Calculated properties

| Crystal | Space group | Method | 3d-projected electron count per Mn site in the occupied bands | Manganese 3d band centre (filled states only, valence band top at zero) [eV] | 1s-projected electron count per H site in the occupied bands | Hydrogen 1s band centre (filled states only, valence band top at zero) [eV] | 2p-projected electron count per C site in the occupied bands | Carbon 2p band centre (filled states only, valence band top at zero) [eV] |
|---|---|---|---|---|---|---|---|---|
| C10H16MnO9S | P21, monoclinic | r2SCAN+rVV10 | 5.2 | -1.59 | 0.5 | -7.43 | 2.6 | -6.07 |